First-principles data

monoclinic Bi3SbTe6 (space group P21/m, monoclinic), silicon substitutional on bismuth (Si_Bi) (site 2 of 3), 1 in 12 by LDA (remark: doubtful: it includes the strain energy of another functional's geometry) => substitution energy E_sub 1.11 eV
tetragonal CSi2 (space group I-4m2, tetragonal), (100) slab, 4.9 Å film by MS0 => work function φ 5.14 eV
monoclinic CdPd5 (space group C2/m, monoclinic) by HSE06 => computed energy band gap 0.00 eV
delafossite CuGaO2 (space group R-3m), Mn substituting for Cu, 7.69% Mn by GAM => total magnetic moment per cell 4.074 Bohr magnetons, highest spin magnetic moment among all atomic sites 4.071 Bohr magnetons
tetragonal AgGaZn2 (space group P4/mmm, tetragonal), copper substitutional on zinc (Cu_Zn), 1 in 16 by HSE06 (remark: doubtful: the k-mesh, or the interpolation on it, may be too coarse) => density of electronic states g(E) within roughly 0.4 eV on either side of the Fermi level 0.222 states/eV per atom
tetragonal La6PdRh4 (space group I-42m, tetragonal), nickel substitutional on palladium (Ni_Pd), 1 in 4 by r2SCAN-L => density of electronic states g(E) within roughly 0.4 eV on either side of the Fermi level 0.669 states/eV per atom
HfS2Se2Ti, isolated sheet by HSE12s => E_vac − E_CBM 5.20 eV
orthorhombic Br10Cl2CsIr2Rb3 (space group Pmm2, orthorhombic) by PBEsol => density of electronic states g(E) within roughly 0.4 eV on either side of the Fermi level 0.637 states/eV per atom, spin polarization around the Fermi energy -30.99 %, highest spin magnetic moment among all atomic sites 0.481 Bohr magnetons, Cs2IrClBr5–Rb2IrClBr5 mixing energy (I4mm endmembers as reference) 0.491 meV/atom